Simulation summary

At the scalar-relativistic MP2 level, a pair of neutral Al and K atoms in vacuum (lowest electronic state found, classical scattering by the repulsive part of the potential, by centre-of-mass energy) (remark: not checked against measurements) shows a momentum-transfer cross section at 100 eV of 3.37 Å², a momentum-transfer cross section at 300 eV of 1.73 Å², a momentum-transfer cross section at 1000 eV of 0.749 Å² and a momentum-transfer cross section at 3000 eV of 0.315 Å².
At the scalar-relativistic LDA level, an isolated neutral Zn–Zn atom pair (lowest electronic state found, classical scattering by the repulsive part of the potential, by centre-of-mass energy) (remark: not checked against measurements) shows a momentum-transfer cross section at 100 eV of 3.61 Å², a momentum-transfer cross section at 300 eV of 2.28 Å², a momentum-transfer cross section at 1000 eV of 1.22 Å² and a momentum-transfer cross section at 3000 eV of 0.615 Å².
At the scalar-relativistic MP2 level, an isolated pair of neutral Se and Pd atoms (lowest electronic state found, classical scattering by the repulsive part of the potential, by centre-of-mass energy) (remark: not checked against measurements) shows a momentum-transfer cross section at 100 eV of 4.42 Å², a momentum-transfer cross section at 300 eV of 2.91 Å², a momentum-transfer cross section at 1000 eV of 1.61 Å² and a momentum-transfer cross section at 3000 eV of 0.846 Å².
At the scalar-relativistic Hartree-Fock level, a pair of neutral Mg and Pb atoms in vacuum (lowest electronic state found, classical scattering by the repulsive part of the potential, by centre-of-mass energy) (remark: not checked against measurements) shows a momentum-transfer cross section at 100 eV of 4.17 Å², a momentum-transfer cross section at 300 eV of 2.53 Å², a momentum-transfer cross section at 1000 eV of 1.28 Å² and a momentum-transfer cross section at 3000 eV of 0.638 Å².